{"compound": "intermetallic LuLaPt2Bi2", "space_group": "No. 160", "method": "GGA-PBE", "a-axis lattice constant [angstrom]": 4.804, "length of lattice vector c [angstrom]": 23.85}
{"compound": "Ga2AlPAs2", "space_group": "No. 5", "method": "GGA-PBEsol", "a-axis lattice constant [angstrom]": 5.595, "cell parameter along the b axis [angstrom]": 16.77, "length of lattice vector c [angstrom]": 5.594, "ρ [g/cc]": 4.394, "average nearest-neighbor distance ⟨d_NN⟩ [angstrom]": 2.396, "angle between the a and c axes of the conventional cell [deg]": 90.00}
{"compound": "MnP-type PdSi", "system": "Al on the Si site, on 1 of 16 sublattice sites", "method": "GGA-PBEsol", "a-axis lattice constant [angstrom]": 5.577, "cell parameter along the b axis [angstrom]": 3.418, "length of lattice vector c [angstrom]": 6.113, "avg. dopant–NN distance (8 neighbors) [angstrom]": 2.604, "relative change in volume per atom [%]": 0.263}
{"compound": "WMoS2Se2", "space_group": "Pm", "method": "r2SCAN+D3(BJ)", "a-axis lattice constant [angstrom]": 5.608, "cell parameter along the b axis [angstrom]": 3.237, "length of lattice vector c [angstrom]": 6.601, "ρ [g/cc]": 7.251, "average nearest-neighbor distance ⟨d_NN⟩ [angstrom]": 2.444, "angle between the a and c axes of the conventional cell [deg]": 106.5}
{"compound": "intermetallic Mn4Al11", "space_group": "No. 2", "system": "Co on the Mn site (site 1 of 2), on 1 of 8 sublattice sites", "method": "GGA-PBE", "a-axis lattice constant [angstrom]": 5.025, "cell parameter along the b axis [angstrom]": 5.042, "length of lattice vector c [angstrom]": 8.775, "avg. dopant–NN distance (10 neighbors) [angstrom]": 2.610, "relative change in volume per atom [%]": -0.005}
{"compound": "indium copper oxide InCu3O2", "space_group": "No. 166", "method": "GGA-PBEsol", "a-axis lattice constant [angstrom]": 5.705, "length of lattice vector c [angstrom]": 9.745, "ρ [g/cc]": 6.120, "average nearest-neighbor distance ⟨d_NN⟩ [angstrom]": 1.936, "minimum interatomic distance [angstrom]": 1.836}
{"compound": "Ru2CoSn", "space_group": "Fm-3m", "method": "GGA-PBE", "a-axis lattice constant [angstrom]": 6.198}
{"compound": "intermetallic MoSn2", "space_group": "No. 180", "method": "GGA-PBEsol", "a-axis lattice constant [angstrom]": 5.174, "length of lattice vector c [angstrom]": 7.400, "ρ [g/cc]": 9.681, "average nearest-neighbor distance ⟨d_NN⟩ [angstrom]": 2.878, "minimum interatomic distance [angstrom]": 2.878}